With DFT (r2SCAN), we obtain for Cᵢ migration in platinum dialuminide [Fm3̄m] (C on the Pt site with that atom kicked out in the ground state, at the highest saddle point for 3D diffusion, where C has 2 Al and 2 Pt neighbors) a minimum C-Al distance of 1.93 angstrom, a minimum C-Pt distance of 2.05 angstrom, a separation of the carbon atom from the closest ideal C-neighboring aluminum lattice site of 1.62 angstrom and a jump length λ of the carbon atom of 1.49 angstrom.